hexagonal BN, C substituting for B neighboring C substituting for B, at the measured lattice, charge +1, spin 1/2, about C2v symmetry, nucleus: B with 3 N at 1.42 to 1.52 Å, 2.49 Å from the atom with the most spin / DFT-HSE06 (remark: in a test radical the isotropic part was over 25% off the all-electron value) / smallest-magnitude principal value of the ¹¹B hyperfine tensor: 1.28 MHz / middle ¹¹B hyperfine tensor eigenvalue (ordered by magnitude): 1.99 MHz / largest-magnitude principal value of A(¹¹B): 2.44 MHz / core-polarization contribution to the ¹¹B isotropic hyperfine coupling constant: -0.29 MHz